Formula & Symmetry & System & Theory & Result \\
\hline
PdPtGeSi & Pmc21 & 1 + 1 superlattice & MACE-MPA-0 (machine-learned potential) & volume per atom 15.8 A^3/atom \\
Mg3SSe2 & I-4m2, no. 119 & - & r2SCAN meta-GGA & mass density 2.920 g/cm^3; average nearest-neighbor distance 2.515 Å; a-axis lattice constant 4.135 Å; cell parameter along the c axis 17.49 Å; average distance between Mg and its 4 nearest neighbours 2.530 Å \\